Computed values

formula & system & theory & remark & Bader charge of the reacting Pd atom at the transition state [e] \\
\hline
bare Pd(111) & reaction N2H4 → NH2* + NH2* (dissociative adsorption), 1.05 nm² cell & r²SCAN+rVV10 & r2SCAN+rVV10's magnetism here may be an artefact & 0.19 \\